First-principles data

- alpha-V₂O₅, Li interstitial defect (Liᵢ): r²SCAN+rVV10 with HSE06 band edges (remark: further charges may be stable) (0/+) CTL above the VBM 2.85 eV, (0/+) CTL below the CBM 0.41 eV
- zinc-blende InP in F4̄3m, cubic, Ba incorporated on the In sublattice (Ba_In): DD-RSH-CAM (0/+) CTL above the VBM 0.60 eV, (0/+) CTL below the CBM 0.86 eV, (-/0) CTL above the VBM 0.85 eV, (-/0) CTL below the CBM 0.60 eV
- TiSn₂O₄ in P4₂/mbc, tetragonal, (111) face, terminated by O over O (out of SnO), Sn (out of SnO) and Sn, from the bulk band edges: r2SCAN electron affinity 3.77 eV
- Ti₂Ir₂BiAs in Pm, monoclinic, As monovacancy (V_As), site 1b at 0.62 0.5 0.39: DD-RSH-CAM (remark: further charges may be stable) (3-/2-) CTL above the VBM 0.93 eV, (3-/2-) CTL below the CBM 0.09 eV
- RhSb2 in P21/c, As on Sb's site, site 4e at 0.16 0.14 0.83, in the growth that favours it most: r²SCAN with HSE06 band edges E_form (E_F at midgap) 0.21 eV
- Rb₂AgNbS₄ in Fddd, orthorhombic, (001) face, terminated by Rb over 2 S, from the bulk band edges: r²SCAN+rVV10 ionisation energy 4.94 eV
- Rb3PdH5 in P4/mbm, interstitial Cu: r²SCAN with HSE06 band edges no. of unpaired electrons for defect charge +3 0.00, no. of unpaired electrons for defect charge +2 1, no. of unpaired electrons for defect charge +1 0.00, no. of unpaired electrons for defect charge 0 1, no. of unpaired electrons for defect charge -1 0.00
- GaPSeS₃ in P1, triclinic, N incorporated on the Se sublattice (N_Se): HSE06 (remark: further charges may be stable) (0/+) CTL above the VBM 0.12 eV, (0/+) CTL below the CBM 3.01 eV, (-/0) CTL above the VBM 0.62 eV, (-/0) CTL below the CBM 2.52 eV
- Cu₂(PO₄)F in C2/c, monoclinic, (001) face, terminated by a half layer of Cu over OF, 2 O, Cu, O, P, P, O, Cu, 2 O, OF and 2 Cu: r2SCAN depth of empty surface states below the conduction band minimum 0.43 eV, tensile surface stress τ averaged over in-plane directions -0.2 N/m
- ZnNi₂O₄ in I4₁/a, tetragonal, (110) face, terminated by a half layer of Zn over O: r2SCAN work function 5.29 eV
- GaAl₃N₄ in Pm, monoclinic, N-on-Ga antisite (N_Ga): r²SCAN with HSE06 band edges zero-phonon line (ZPL) for hole capture at q = -1 2.53 eV, reorganisation energy λ for hole capture by a centre of charge -1 0.65 eV, ⟨ħω⟩ (h⁺ capture, initial q = -1) 78 meV, classical hole capture barrier from the configuration coordinate diagram (initial charge -1) 1.38 eV, peak emission energy E_em for hole capture at charge -1 (if radiative) 1.89 eV, luminescence band width at 300 K for capture of a hole by the defect with charge -1 0.56 eV
- Lu(SH)S in Cmc2₁, orthorhombic: r²SCAN+rVV10 monolayer electron affinity χ 3.88 eV, monolayer thickness excluding van der Waals radii 6.43 Å, interlayer d-spacing of the bulk 8.40 Å, shortest interatomic distance between layers 2.55 Å